compound  space group  system  method  remark  result  experiment
trigonal Mo1 S8 Sn2 W1  P3m1, No. 156  -  MACE-MPA-0+D3(BJ) (machine-learned potential)  -  incompressibility 57 GPa  -
B27 iron monoboride  -  -  HSE06  -  calculated band-gap energy 0.00 eV  band gap = 0 eV (a metal, no gap)
Hf5In  Cmmm  -  vdW-DF-C09  -  DOS within ~0.2 eV of E$_F$ 1.075 states/eV per atom  -
tetragonal Al8 Co1 Ga4 La2 Pt1  I4/mmm, No. 139  -  AM05  -  DOS within ~0.4 eV of E$_F$ 0.275 states/eV per atom  -
monoclinic C1 F1 Sr1  C2/m, No. 12  -3% isotropic strain within the (001) plane  SCAN+rVV10  -  calculated band-gap energy 4.08 eV  -
rhombohedral As4 Te3  R$\bar{3}$m, No. 166  -  r²SCAN+D3(BJ)  -  lattice parameter a 3.966 Å; length of lattice vector c 79.48 Å; D$_{calc}$ 6.280 g/cm^3; mean NN distance 2.765 Å; smallest first-neighbour distance of arsenic 2.594 Å; longest As bond length in the first coordination shell 2.962 Å  -
Hg2Li2SrP2  R-3m  -  r2SCAN  -  formation energy per atom -0.47 eV atom⁻¹  -
triclinic C$_{14}$H$_{12}$Cl$_6$Si$_2$  P$\bar{1}$, No. 2  +0.5% isotropic strain within the (001) plane  r²SCAN+D3(BJ)  doubtful  reciprocal of the direction-averaged inverse hole effective mass 5.006 m_0  -
cubic Cu$_3$N (copper(I) nitride)  Pm$\bar{3}$m, No. 221  shear strain of +3.6% between the [001] and [110] directions  HSE06  -  calculated band-gap energy 0.86 eV  unstrained Cu3N (anti-ReO3, Pm-3m): optical gap = 1.92 eV (UV-vis absorption)
SnIn2Se4  R-3m  -  r²SCAN+rVV10  -  formation energy per atom -0.59 eV atom⁻¹  -
tetragonal Co1 Cu1 Ru2  P4/mmm, No. 123  -  r2SCAN  -  C12 143.3 GPa; C13 171.0 GPa; C33 266.7 GPa; C44 144.4 GPa; maximum local spin moment 1.438 μ_B; Hill-averaged Poisson ratio 0.311  -
monoclinic Bi1 In4 Sb3 Sn4  Cm, No. 8  -  PBEsol  -  V/N 28.7 Å^3/atom  -
tetragonal Mn1 Na2 Se4 Si1  P$\bar{4}$, No. 81  -  evGW0@r²SCAN  -  calculated lowest direct bandgap 3.347 eV  -
orthorhombic Ir2 Mg1 Pb2  Pmmn, No. 59  cell parameters taken from MgIr$_2$Sn$_2$  rev-vdW-DF2  -  DOS within ~0.2 eV of E$_F$ 0.424 states/eV per atom  -
tetragonal Ge2 Mn2 Yb1  I4/mmm, No. 139  +1.6% isotropic strain within the (001) plane  r2SCAN  not the ground state  lattice strain perpendicular to the (001) planes -1.011 %  -
Fe5Co2Pd  I-4m2  -  MACE-MPA-0 (machine-learned potential)  -  incompressibility 180 GPa  -